Simulation summary

Formula & Symmetry & Case & Method & Remark & Result \\
\hline
the gas-phase dissociation Ge(O)H → GeH + O & - & - & PBE0-D3(BJ)//ωB97X-D3(BJ) & not checked against measurements & D_0 4.47 eV \\
InP(001)-2×2:H & - & reaction GaCH3(g) + H* → GaH(CH3)* (insertion in a surface bond) at a surface P atom, 1 H/dimer, cell area 1.39 nm² & transition-state theory on rev-vdW-DF2//r2SCAN+rVV10 & not checked against measurements & log10 r (r in s⁻¹ per free site), from the gas phase at 1 Torr and 400 °C 4.1; log10 r (r in s⁻¹ per free site), from the gas phase at 1 Torr and 550 °C 3.8; log10 r (r in s⁻¹ per free site), from the gas phase at 1 Torr and 700 °C 3.6; log10 of the rate coefficient in s⁻¹ for crossing the barrier out of the adsorbed state at 400 °C 10.2; log10 of the rate coefficient in s⁻¹ for crossing the barrier out of the adsorbed state at 550 °C 10.6; log10 of the rate coefficient in s⁻¹ for crossing the barrier out of the adsorbed state at 700 °C 10.9 \\
Mo & Im-3m & Cl trapped at a vacancy, Cl next to 9 Mo, including the vacancy's formation, Cl taken from Cl2 gas & RPBE on rescaled r2SCAN geometries & not checked against measurements & energy of solution ΔE_sol (ZPE not included) 3.32 eV; heat of solution with the ZPE correction calculated in r2SCAN 3.34 eV \\
wz-GaN with a cation-site B concentration of 4.17% & - & (0001) thin film, in-plane biaxial strain +2%, one Ga46B2N48 quasirandom supercell, homogeneous ferroelectric switching along the path through the planar h-BN-like configuration & r2SCAN & not checked against measurements & polarization reversal barrier 452.8 meV per formula unit; total energy change on polarization reversal with the dopant configuration frozen 0.0 meV per formula unit \\
amorphous Ga-Zn-O with Ga:Zn = 5:1 & - & O atom (neighbours Ga at 1.91 Å (which has 5 O), Ga at 1.92 Å (5 O), Zn at 2.02 Å (5 O); 2.94 Å from the defect) at an O vacancy (charge 0; the missing O was bonded to 2 Ga and 2 Zn; nearest metals Ga at 1.5 Å, Ga at 1.7 Å, Zn at 2.5 Å, Zn at 2.6 Å and Ga at 3.3 Å) & HSE06 on r2SCAN geometries & such values missed their lab check; a learned potential made the glass & ¹⁷O quadrupole coupling C_Q (eQV_zz/h) -2.46 MHz; η (EFG) 0.21 \\
amorphous InGaZnO4 & - & In atom (bonded to 5 O; to 6 O without the defect; 2.37 Å from the defect) at an O vacancy (charge +2; the missing O was bonded to 3 In and 1 Ga; nearest metals In at 2.2 Å, Ga at 2.4 Å, In at 2.4 Å, In at 2.6 Å and Ga at 3.4 Å) & r2SCAN & such values missed their lab check, which had only other elements; a learned potential made the glass & ¹¹⁵In nuclear quadrupole coupling constant (C_Q) 108 MHz; η (EFG) 0.88 \\
gaseous SiCl3(NH2) & - & name: aminotrichlorosilane & ωB97X-D3(BJ) & - & distance from the Si centre to the nearest ligand Cl atom 2.028 angstrom; largest Si–Cl separation between centre and ligand 2.039 angstrom; R_Si–N 1.685 angstrom; minimum Cl-Si-Cl angle 107 °; largest angle subtended at Si by two Cl atoms 111 °; smallest Cl–Si–N bond angle 108 ° \\
first transition state in the aqueous cleavage of the Si-Si bond of SiH2(OH)-Si(GeH3)3 (a cluster model of SiGe) by OH⁻ & - & 3 further explicit waters, etchant at 1 mol/L, associative path; at this point: Si-O forms & B3LYP-D4/C-PCM & - & d(Si–Si) for the bond to the leaving group 2.343 angstrom; unsigned wavenumber of the imaginary mode 92 cm^-1; internuclear distance of the nascent Si–O bond 2.545 angstrom; ∠(forming bond, bond to LG) 80 ° \\
(2×1)-reconstructed Si(100) surface with one H per dimer atom, to which 2.5 HCl per nm² are then added & - & recoil ejection of Cl from the surface, 4.792 eV Cl recoil perpendicular to and away from the surface, outermost site, 1 Cl–Si surface bond, cell area 1.18 nm², 0 K, one run & r2SCAN molecular dynamics & - & mag. moment on the Cl (atomic spheres, 10.2 fs) 0.00 μ_B; mag. moment on the Cl (atomic spheres, 22.09 fs) 0.00 μ_B; mag. moment on the Cl (atomic spheres, 35.26 fs) 0.00 μ_B; mag. moment on the Cl (atomic spheres, 57.26 fs) 0.00 μ_B; mag. moment on the Cl (atomic spheres, 118.86 fs) 0.05 μ_B; mag. moment on the Cl (atomic spheres, 190.52 fs) 0.08 μ_B \\
amorphous In-Ga-Zn-O (In:Ga:Zn = 2:1:1) & - & O atom (bonded to 1 In and 3 Zn; 3.30 Å from the defect) at an O vacancy (charge +2; the missing O was bonded to 1 In, 1 Ga and 2 Zn; nearest metals Zn at 1.9 Å, Ga at 2.0 Å, In at 2.0 Å, Zn at 2.7 Å and Zn at 3.7 Å) & HSE06 on r2SCAN geometries & such values missed their lab check; a learned potential made the glass; includes a lasting rearrangement of the glass & ¹⁷O quadrupole coupling C_Q (eQV_zz/h) 1.76 MHz \\
gaseous SnF4(thf) & - & name: tetrafluoro(tetrahydrofuran)tin & ωB97M-V//ωB97X-D3(BJ) & - & contribution of oxygen 2p atomic orbitals to the molecular orbital that loses an electron on vertical ionization 58 %; contribution of hydrogen 1s atomic orbitals to the molecular orbital that loses an electron on vertical ionization 22 %; contribution of carbon 2p atomic orbitals to the molecular orbital that loses an electron on vertical ionization 15 %; hole-orbital RMS radius (vertical ionisation) 1.6 angstrom \\
isolated neutral La–Hf diatomic system & - & spin-polarized (unrestricted), lowest state found & scalar-relativistic r2SCAN & - & total spin squared ⟨S²⟩ at an interatomic distance of 1.5 Å 3.76; total spin squared ⟨S²⟩ at an interatomic distance of 1.6 Å 3.77; total spin squared ⟨S²⟩ at an interatomic distance of 1.8 Å 0.76; total spin squared ⟨S²⟩ at an interatomic distance of 2 Å 0.81; total spin squared ⟨S²⟩ at an interatomic distance of 2.2 Å 0.77; total spin squared ⟨S²⟩ at an interatomic distance of 2.4 Å 0.76 \\
LiNi2Si & Fm-3m & - & r2SCAN & not checked against measurements & ballistic conductance per unit area across the (001) plane 1.15 ×10¹⁵ S/m²; ballistic conductance per unit area across the (110) plane 1.19 ×10¹⁵ S/m²; ballistic conductance per unit area across the (111) plane 1.23 ×10¹⁵ S/m²; orientation-averaged ballistic conductance per unit area 1.19 ×10¹⁵ S/m² \\
GeH(SiH3)⁻ formation by electron attachment to gas-phase GeH2(SiH3) with loss of a neutral hydrogen atom & - & - & CCSD(T)//ωB97X-D3(BJ) & not checked against measurements & reaction threshold energy from thermochemistry at 0 K 0.99 eV \\
formation of [Ge(C6H4O7)(OH)2(H2O)]²⁻ and 3 H2O from [Ge(OH)6]²⁻ and C6H8O7 in aqueous solution & - & ligand, in any protonation state: citrate & PBE0-D3(BJ)/SMD//B3LYP-D4 with no outer waters & not checked against measurements, and ωB97M-V/SMD's mean absolute error on binding constants is 8.1 log units & log K_eq at 25 °C 27.9 \\
Dy-doped layered hexagonal GaN (8.33% of cation sites, layers held flat) & - & σ = 0, single SQS configuration, Ga44Dy4N48 & r2SCAN & not checked against measurements & lattice parameter a 3.364 angstrom; unit-cell parameter c 4.762 angstrom \\
amorphous In-Ga-Zn-O (In:Ga:Zn = 5:1:3) & - & O atom (bonded to 1 Ga and 2 Zn at 1.82 to 2.00 Å), defect-free, melt-quenched sample 4 & r2SCAN & such values missed their lab check; a learned potential made the glass & ¹⁷O quadrupole coupling C_Q (eQV_zz/h) 4.46 MHz; η (EFG) 0.76 \\
[Fe(H2O)6]³⁺ + CH3O3S⁻ ⇌ [Fe(CH3O3S)(H2O)5]²⁺ + H2O in water & - & ligand, in any protonation state: methanesulfonate & PBE0-D3(BJ)/SMD//B3LYP-D4 with 12 explicit outer waters & the same calculation in ωB97M-V/SMD missed its lab check; the method's mean absolute error on like measurements is 2.2 log units & log K for binding at 25 °C 2.8 \\
monoclinic HfO2(-111) hydroxylated to 2.3 bridged and 2.3 terminal OH groups/nm² & - & surface Hf atom (bonded to 6 O, and to Cl of the adsorbate; 1.9 Å below the adsorbate-free surface's top heavy atom; one of 2 alike) beside intact adsorbed BCl3, at a coverage of 0.76/nm² & r2SCAN on r2SCAN+rVV10 geometries & a bond of the surface opens & Bader effective charge of hafnium in the ground state 2.63 e; QTAIM charge of Hf in the presence of the core hole, including the hole's charge 2.76 e; initial-state Hf 4f7/2 CLS range over like atoms (max − min) 0.09 eV \\
the aqueous cleavage of the Si-O bond of Si(CH3)(OH)2-OSi(OH)3 (a cluster model of a low-k organosilicate) by OH⁻ & - & 3 further explicit waters, etchant at 1 mol/L, associative path & PBE0-D3(BJ)/SMD//B3LYP-D4 & this method missed its lab check; the change with temperature is unreliable & log10 of the per-bond transition state theory rate in s⁻¹ at 80 °C in 1 M etchant 3.3 \\
acetic acid vapor adsorbed on unpassivated Co(0001) & - & molecular adsorbate, areal density 1.19 nm⁻² & vdW-DF2 & - & shortest bond from adsorbate O to surface Co 2.16 angstrom \\
Y adatom defect in free-standing monolayer h-BN & - & - & dielectric-dependent range-separated hybrid r2SCAN & such values missed their lab check & (2+/1+) double donor level above the valence band 0.56 eV; charge-state transition energy E(+2/+1) on the absolute vacuum scale -7.28 eV; (1+/0) donor level above the valence band 3.99 eV; charge-state transition energy E(+1/0) on the absolute vacuum scale -3.85 eV \\
hexafluoroacetylacetone (enol) adsorbed on bare NiSi(010), in the setting Pnma, whose b is the shortest axis & - & molecular adsorbate, areal density 0.89 nm⁻² & rev-vdW-DF2 & not checked against measurements; may include a relaxation of the slab itself; the thin slab distorts; the surface is metastable, as it has a lower form & E_ads (negative for stable adsorption) -2.57 eV \\
cobalt monosilicide & P2_13 & Ge_Si defect & r2SCAN & not checked against measurements & formation energy above that of the most favorable Ge site, at the Co-rich extreme where the formation energy of a native defect falls to zero 0.00 eV; formation energy above that of the most favorable Ge site, at the Si-rich extreme where the formation energy of a native defect falls to zero 0.00 eV; relative formation energy of Ge (most stable site = 0) at chemical potentials midway between the two limits 0.00 eV \\